| formula | symmetry | method | undoped Seebeck coefficient (600 K) [μV/K] | undoped Seebeck coefficient (900 K) [μV/K] |
|---|---|---|---|---|
| YNb3S6 | P63/mcm | HSE06 with spin–orbit coupling | -55 | -45 |